{"formula": "Ge1 In7 Ir1 O8(110) slab", "sg": "F-43m", "xc": "DFT-r2SCAN", "E_ad of H2O on a metal(loid) cation [eV]": -1.21, "E_ad of CO on a metal(loid) cation [eV]": -0.32, "cation-site adsorption energy of CO relative to that of H2O [eV]": 0.89}
{"formula": "Zr3SnO8", "sg": "P2", "case": "(001) surface, on: cation", "xc": "DFT-r2SCAN", "remark": "with the H2O split", "E_ad of H2O on a metal(loid) cation [eV]": -1.73, "cation-site adsorption energy of H2O relative to that of NH3 [eV]": -0.16}